| formula | case | method | remark | result |
|---|---|---|---|---|
| reaction MoO2(acac)2* → MoO(acac)2* + O* on Mo(110) precovered with 1.1 acac per nm² | 1.75 nm² cell, acac: acetylacetonate | harmonic transition-state theory on rev-vdW-DF2 | this method missed its lab check on clean surfaces' barriers; the program warned about an electronic state; the saddle has no imaginary mode on a rigid slab; the search may have missed a lower arrangement of the layer; may be too fast, as any rise to the separated fragments isn't counted | log10(k1/s⁻¹), forward step, T = 200 °C 8.4; log10(k1/s⁻¹), forward step, T = 300 °C 9.2; log10(k1/s⁻¹), forward step, T = 400 °C 9.7 |
| reaction IrCp(CO)2* → Ir(CO)2* + (Cp)* on Ir(211) precovered with 7.7 NH per nm² | 1.82 nm² cell | harmonic transition-state theory on rev-vdW-DF2 | this method missed its lab check on clean surfaces' barriers; the barrier may be too high, as the path starts above the reactants' lowest state; may be too fast, as any rise to the separated fragments isn't counted | log10(k1/s⁻¹), forward step, T = 200 °C 8.5; log10(k1/s⁻¹), forward step, T = 300 °C 9.4; log10(k1/s⁻¹), forward step, T = 400 °C 10.0; log10 of the reactive sticking probability at 300 °C, assuming no blocking by the layer 0.0 |
| reaction Ru(hfac)2(CO)2* → Ru(hfac)2(CO)* + CO* on Ru(0001) precovered with 0.6 hfac per nm² | 1.59 nm² cell, hfac: hexafluoroacetylacetonate | harmonic transition-state theory on optB88-vdW//rev-vdW-DF2 | the same calculation in rev-vdW-DF2 missed its lab check on clean surfaces' barriers; an adsorbed state may be short-lived; may be too fast, as any rise to the separated fragments isn't counted | log10(k1/s⁻¹), forward step, T = 200 °C 10.6; log10(k1/s⁻¹), forward step, T = 300 °C 11.2; log10(k1/s⁻¹), forward step, T = 400 °C 11.6 |
| the reaction HMe-amd* → Me-amd* + H* on Co/Si-terminated CoSi2(110) | HMe-amd: N,N'-dimethylacetamidine, Me-amd: N,N'-dimethylacetamidinate | harmonic transition-state theory on r2SCAN+rVV10//rev-vdW-DF2 | the same calculation in rev-vdW-DF2 missed its lab check on barriers | log10(k1/s⁻¹), forward step, T = 200 °C 7.6; log10(k1/s⁻¹), forward step, T = 300 °C 8.7; log10(k1/s⁻¹), forward step, T = 400 °C 9.5; log10 kb (s⁻¹ per site, unit coverages) at 300 °C 4.0; log10 of the reactive uptake coefficient per gas-surface collision at T = 300 °C 0.0 |
| the reaction Ru(tmm)(CO)2* → Ru(CO)2* + tmm* on Al/Ru-terminated RuAl(110) | tmm: trimethylenemethane | harmonic transition-state theory on r2SCAN+rVV10//rev-vdW-DF2 | the same calculation in rev-vdW-DF2 missed its lab check on barriers; the slab's lower magnetic state isn't used | log10(k1/s⁻¹), forward step, T = 200 °C 6.0; log10(k1/s⁻¹), forward step, T = 300 °C 7.4; log10(k1/s⁻¹), forward step, T = 400 °C 8.4; log10 kb (s⁻¹ per site, unit coverages) at 300 °C 8.8 |
| acetylacetonate complex Rh(acac)(CO)2* splitting into Rh(acac)(CO)* and CO* on Rh(211) precovered to 5.6 Al per nm² | 1.78 nm² cell, acac: acetylacetonate | harmonic transition-state theory on r2SCAN+rVV10//rev-vdW-DF2 | the same calculation in rev-vdW-DF2 missed its lab check on clean surfaces' barriers; it may split as it lands; the slab's lower magnetic state isn't used; may be too fast, as any rise to the separated fragments isn't counted | log10(k1/s⁻¹), forward step, T = 200 °C 11.1; log10(k1/s⁻¹), forward step, T = 300 °C 11.4; log10(k1/s⁻¹), forward step, T = 400 °C 11.6 |
| reaction Si3H8* → SiH3SiH2* + SiH3* on Si-terminated IrSi(011) (axes b < a < c) precovered with 7.6 Si per nm² | 1.57 nm² cell | harmonic transition-state theory on optB88-vdW//rev-vdW-DF2 | the same calculation in rev-vdW-DF2 missed its lab check on clean surfaces' barriers | log10(k1/s⁻¹), forward step, T = 200 °C 4.4; log10(k1/s⁻¹), forward step, T = 300 °C 5.7; log10(k1/s⁻¹), forward step, T = 400 °C 6.7; log10 kb (s⁻¹ per site, unit coverages) at 300 °C -3.3; log10 of the reactive uptake coefficient per gas-surface collision at T = 300 °C -5.3 |
| the reaction cyclo[CH2CH2CH2CH2CH2]* → cyclo[CH2CH2CH2CH2CH]* + H* on Al/Cu-terminated η2-CuAl(001) (axes b < c < a) | - | harmonic transition-state theory on optB88-vdW//rev-vdW-DF2 | the same calculation in rev-vdW-DF2 missed its lab check on barriers | log10(k1/s⁻¹), forward step, T = 200 °C -0.7; log10(k1/s⁻¹), forward step, T = 300 °C 1.5; log10(k1/s⁻¹), forward step, T = 400 °C 3.0; log10 kb (s⁻¹ per site, unit coverages) at 300 °C -0.1; log10 of the reactive uptake coefficient per gas-surface collision at T = 300 °C -9.9 |
| reaction Hf(NH2)CpCl* → Hf(HCl)Cp(NH)* on Hf/N-terminated HfN(100) | - | harmonic transition-state theory on rev-vdW-DF2 | this method missed its lab check on barriers; the path's real top is probably higher; probably too high; only an estimate, as no saddle converged | log10(k1/s⁻¹), forward step, T = 200 °C -18.5; log10(k1/s⁻¹), forward step, T = 300 °C -12.9; log10(k1/s⁻¹), forward step, T = 400 °C -8.9 |
| elementary step SiH2I2* → SiH2I* + I* over Ni/Si-terminated NiSi(111) with 7.8 Ni adatoms per nm² | 1.16 nm² cell | harmonic transition-state theory on RPBE//rev-vdW-DF2 | the surface itself rearranges; an adsorbate has partly split; an adsorbed state may be short-lived; it may split as it lands; the path may rise further; only an estimate, as no saddle converged; further bonds break past the saddle | log10(k1/s⁻¹), forward step, T = 200 °C 12.0; log10(k1/s⁻¹), forward step, T = 300 °C 12.1; log10(k1/s⁻¹), forward step, T = 400 °C 12.1 |
| elementary step MoF5* → MoF4* + F* on the Si termination of tetragonal MoSi2(112) at 19.4 nm⁻² Mo precoverage | 1.24 nm² cell | harmonic transition-state theory on rev-vdW-DF2 | this method missed its lab check on clean surfaces' barriers; the surface itself rearranges; an adsorbed state may be short-lived; it may split as it lands; the barrier may be far too high, as the top wasn't joined to the reactant; no saddle, as the path falls straight to the products; may be too fast, as any rise to the separated fragments isn't counted; further bonds break past the saddle | log10(k1/s⁻¹), forward step, T = 200 °C 8.4; log10(k1/s⁻¹), forward step, T = 300 °C 9.3; log10(k1/s⁻¹), forward step, T = 400 °C 9.9 |
| CoH(PF3)4* → Co(PF3)4* + H* on Cl-precovered Co/Si-terminated CoSi(100) (6.4 Cl/nm²) | 1.56 nm² cell | harmonic transition-state theory on rev-vdW-DF2 | this method missed its lab check on clean surfaces' barriers; may be too fast, as any rise to the separated fragments isn't counted | log10(k1/s⁻¹), forward step, T = 200 °C -1.0; log10(k1/s⁻¹), forward step, T = 300 °C 1.2; log10(k1/s⁻¹), forward step, T = 400 °C 2.7; log10 of the reactive sticking probability at 300 °C, assuming no blocking by the layer -12.6 |